Simulation summary

According to HSE06 on r²SCAN+rVV10 geometries, wurtzite AlN with 8.33% In on the cation sublattice (0% biaxially strained (0001) film, disorder represented by a single Al44In4N48 SQS, concerted polarization flip through the flat-layered hexagonal structure) has a calculated E_g (at the transition state) of 4.2 eV. According to ωB97X-D3(BJ), gaseous Ru(chd)(CO)2⁺ (doublet, cation of: dicarbonyl(1,3-cyclohexadiene)ruthenium) has a stockholder (Hirshfeld) charge on Ru of 0.38 e, a Hirshfeld charge on the 1,3-cyclohexadiene ligand of 0.45 e, a Hirshfeld charge on each CO ligand of 0.08 e, a Hirshfeld atomic spin population of ruthenium of 0.95, a Hirshfeld spin population on the 1,3-cyclohexadiene ligand of 0.03 and a sum of the C and O Hirshfeld spin populations in each carbonyl ligand of 0.01. According to r²SCAN+rVV10, the reaction GeCl4(g) + H* → GeCl3* + HCl(g) (exchange with a surface group; the two bonds swap partners) at a surface Si atom on H-terminated Si(110) (cell area 1.25 nm²) (remark: not checked against measurements) has an adsorption energy prior to reaction (negative values indicate binding) of -0.33 eV, a final-state energy with the by-product desorbed, referenced to the isolated reactants of 0.05 eV, a reaction energy from isolated reactants to adsorbed products (before desorption) of -0.21 eV and a desorption energy of the gas-phase product of 0.26 eV. At the DFT (r2SCAN) level, an O atom (bonded to 2 In and 1 Ga at 1.85 to 2.22 Å) in glassy InGaZnO4 (sample 8, generated by quenching, no defect introduced) (remark: such values missed their lab check; a learned potential made the glass) shows a ¹⁷O quadrupolar coupling constant C_Q of 5.15 MHz and an electric field gradient asymmetry parameter of 0.38. At the r²SCAN on r²SCAN+rVV10 geometries level, a C atom (in C2H5; bonded to 3 H and C) of reacted ZnEt2 (split into C2H5Zn (on Al) and C2H5 (on Al)) on clean Al(111) (surface concentration Γ = 0.91 nm⁻²) (remark: other products may be lower) shows a ground-state partial charge on C from Bader analysis of -0.02 e, a final-state partial charge on C from Bader analysis, including the charge of the core hole of -1.12 e and an adsorbate's uptake of Bader electrons in response to core ionisation (overstates the charge transfer) of 0.49. At the DFT-LDA level, the fcc Rh Σ11 (113)[1-10] symmetric tilt GB with Co at the boundary (replacing Rh, 1.19 solute atoms per nm²) shows a Co dopant magnetic moment of 1.57 μB. According to DFT-LDA, t-ZrO2 (P42/nmc) with 3.12% N on the anion sites and 1.56% compensating O vacancies (per O site) (lattice-matched to the (001) plane of the polar phase at -2% biaxial strain, in its own lowest-energy orientation, Zr32O61N2 supercell) (remark: not checked against measurements) has a calculated E_g (counting any defect levels) of 3.3 eV. According to transition-state theory on r²SCAN+rVV10, (tert-butyl)(dimethylamino)dimethylsilane adsorbed on methylated amorphous SiO2 (a model of SiOCH), with 2.8 Si-CH3 and 1.4 OH per nm² (1.45 nm² cell) (remark: not checked against measurements; one patch of a glass that a learned potential made; the slab may have a lower form) has a molecular desorption activation energy from the local Arrhenius slope at 250 °C of 0.76 eV, a log10 A (s⁻¹), molecular desorption, 250 °C of 19.1, a log10 of the rate coefficient for molecular desorption in s⁻¹ at 150 °C of 10.1, a log10 of the rate coefficient for molecular desorption in s⁻¹ at 250 °C of 11.8 and a log10 of the rate coefficient for molecular desorption in s⁻¹ at 350 °C of 13.0.